{"formula": "magnesium interstitial in amorphous Ti37Al27C36", "case": "geometry-optimized from the largest cavities, site average", "xc": "r2SCAN meta-GGA", "remark": "a learned potential made the glass", "magnetic moment of Mg (at rest) [μB]": 0.0, "distance from Mg to its nearest atom (at rest) [Å]": 2.19}
{"formula": "RuAl (ruthenium monoaluminide)", "sg": "Pm-3m", "case": "substitutional Mg on the Ru site at the [001](110) unstable stacking fault", "xc": "r2SCAN meta-GGA", "remark": "this method probably overstates the magnetism", "magnetic moment of Mg (on the site nearest the fault plane) [μB]": 0.00, "magnetic moment of Mg (far from the fault) [μB]": 0.00}